Relaxed structures from a DFT study of Ga on Al's site next to Si on Al's site in Al2O3 (R-3c)

They can include metastable forms, forms that only their symmetry keeps from distorting, and reference structures, such as a clean host or a free molecule. Many lattices were held, and may come from another functional. Learned potentials proposed many of the starting structures, and made any amorphous part.

A supercell with the defect (74 Al, 1 Ga, 114 O and 1 Si atoms, net moment 1 μB), relaxed in HSE06:
190
Lattice="4.7596 10.9917 -4.3321 7.1393 -9.6178 -4.3321 -11.8989 -1.374 -4.3321" pbc="T T T"
Al 0 0.001 -11.061
Al 0.004 -2.748 -10.587
Al -2.382 1.372 -10.587
Al 2.378 1.378 -10.587
O -3.114 -5.384 -9.751
O -0.926 -4.124 -9.762
O -3.111 -2.861 -9.765
O 4.034 -1.263 -9.764
O 6.22 -0.004 -9.751
O 4.035 1.261 -9.762
O -3.108 2.865 -9.762
O -0.922 4.126 -9.764
O -3.107 5.39 -9.751
O 1.651 -2.852 -9.742
O -0.725 -1.261 -9.744
O -3.296 -0.003 -9.742
O 1.456 0.003 -9.744
O -0.73 1.26 -9.744
O 1.645 2.857 -9.742
Al -4.762 -5.503 -8.905
Al -0.007 -5.494 -8.905
Al -2.377 -1.384 -8.91
Al 2.388 -1.366 -8.91
Al 7.147 -1.371 -8.905
Al 4.763 2.742 -8.905
Al -4.755 2.754 -8.905
Al -0.011 2.752 -8.91
Al -2.385 6.876 -8.905
Al -4.741 -8.241 -8.406
Al -2.39 -4.134 -8.439
Al 2.378 -4.123 -8.425
Al -4.76 0.003 -8.425
Al 0 0.001 -8.409
Al 4.775 -0.003 -8.438
Al 9.508 0.015 -8.407
Al -2.385 4.138 -8.438
Al 2.382 4.121 -8.425
Al -4.766 8.227 -8.406
O -3.841 -9.618 -7.574
O -6.399 -8.368 -7.599
O -1.656 -8.36 -7.578
O -4.03 -6.755 -7.576
O 0.729 -6.764 -7.581
O -6.219 -5.5 -7.592
O -1.461 -5.505 -7.593
O 3.299 -5.491 -7.574
O -4.038 -4.238 -7.587
O 0.729 -4.241 -7.582
O 5.492 -4.235 -7.581
O -1.67 -2.655 -7.622
O -6.414 -2.638 -7.581
O 3.117 -2.642 -7.58
O 7.873 -2.635 -7.592
O -3.847 -1.378 -7.58
O 0.92 -1.376 -7.559
O 5.69 -1.377 -7.587
O 10.447 -1.357 -7.599
O -6.406 -0.111 -7.574
O -1.652 -0.108 -7.559
O 3.135 -0.117 -7.622
O 7.866 -0.112 -7.576
O -4.037 1.49 -7.582
O 0.733 1.486 -7.559
O 5.498 1.488 -7.593
O 10.25 1.483 -7.574
O 8.068 2.747 -7.578
O -6.222 2.751 -7.581
O -1.465 2.774 -7.621
O 3.309 2.752 -7.582
O -4.037 4.018 -7.592
O 0.73 4.021 -7.58
O 5.494 4.014 -7.581
O -6.412 5.614 -7.578
O -1.652 5.617 -7.587
O 3.106 5.604 -7.574
O -3.835 6.869 -7.576
O 0.922 6.875 -7.581
O -6.409 8.136 -7.574
O -1.654 8.136 -7.592
O -4.048 9.727 -7.599
Al -7.135 -6.874 -6.75
Al 9.521 -2.742 -6.75
Al -2.385 9.617 -6.75
Al -2.379 -6.87 -6.738
Al 2.383 -6.872 -6.74
Al -4.775 -2.759 -6.741
Al -0.028 -2.786 -6.743
Al 4.777 -2.755 -6.741
Al -7.144 1.373 -6.741
Al -2.399 1.418 -6.743
Al 2.428 1.369 -6.743
Al 7.14 1.375 -6.738
Al -4.76 5.496 -6.738
Al -0.002 5.515 -6.741
Al 4.761 5.501 -6.741
Al 2.376 -9.617 -6.255
Al -4.76 -5.494 -6.26
Al 0.005 -5.523 -6.255
Al 4.753 -5.499 -6.26
Al -7.139 -1.366 -6.26
Al -2.429 -1.394 -6.275
Al 2.422 -1.405 -6.275
Al 7.139 -1.375 -6.26
Al -9.517 2.752 -6.254
Al -4.786 2.757 -6.255
Al 0.007 2.801 -6.275
Al 4.781 2.767 -6.255
Al -2.378 6.87 -6.26
Al 2.386 6.867 -6.26
Al 7.141 6.867 -6.254
O 4.012 -9.742 -5.383
O 1.652 -8.132 -5.415
O -0.925 -6.887 -5.418
O 3.849 -6.883 -5.415
O -3.111 -5.612 -5.415
O 1.661 -5.614 -5.415
O 6.406 -5.635 -5.406
O -0.721 -4.083 -5.406
O -5.505 -4.013 -5.422
O 4.03 -4.014 -5.414
O -3.333 -2.77 -5.422
O 6.228 -2.76 -5.422
O -8.083 -2.73 -5.406
O 1.453 -2.732 -5.392
O -0.847 -1.701 -5.447
O -5.492 -1.482 -5.414
O 4.065 -1.5 -5.422
O -7.885 0.109 -5.415
O -3.093 0.109 -5.392
O 1.897 0.119 -5.448
O 6.416 0.113 -5.415
O -10.443 1.397 -5.383
O -5.693 1.37 -5.415
O 3.897 1.418 -5.406
O -1.05 1.584 -5.447
O -7.869 2.636 -5.415
O 1.641 2.625 -5.392
O 6.428 2.643 -5.418
O -3.175 2.667 -5.406
O -5.502 4.245 -5.418
O 4.032 4.246 -5.415
O -0.732 4.272 -5.422
O -3.305 5.501 -5.415
O 1.462 5.498 -5.414
O 6.217 5.497 -5.415
O -0.724 6.775 -5.422
O 4.037 6.775 -5.415
O 6.432 8.346 -5.383
O 1.677 8.366 -5.406
Ga 0 0.001 -4.954
Al 4.768 -8.26 -4.576
Al -2.374 -4.126 -4.58
Al 2.375 -4.122 -4.57
Al -9.537 0.001 -4.576
Al -4.757 0.005 -4.57
Al 4.761 0.008 -4.581
Al -2.387 4.12 -4.581
Al 2.383 4.118 -4.57
Al 4.77 8.26 -4.576
Al 2.387 -6.873 -4.093
Al -4.761 -2.748 -4.097
Al -0.011 -2.738 -4.073
Al 4.761 -2.749 -4.097
Al -7.146 1.371 -4.093
Al -2.366 1.38 -4.073
Al 2.378 1.36 -4.073
Al 0.001 5.498 -4.097
Al 4.76 5.504 -4.093
O 3.111 -5.385 -3.252
O -6.219 -0.001 -3.252
O 3.109 5.387 -3.252
O 0.925 -4.117 -3.242
O -1.658 -2.863 -3.234
O 3.111 -2.859 -3.245
O -4.031 -1.264 -3.245
O 3.31 -0.004 -3.234
O -4.029 1.258 -3.242
O -1.651 2.869 -3.234
O 3.104 2.861 -3.242
O 0.921 4.124 -3.245
O 0.708 -1.289 -3.109
O -1.47 0.032 -3.11
O 0.763 1.258 -3.11
Al -2.396 -1.378 -2.389
Al 2.393 -1.385 -2.389
Al 0.004 2.765 -2.389
Si 0.001 0 -2.05
O -0.863 -1.301 -1.112
O 1.559 -0.096 -1.112
O -0.696 1.399 -1.112
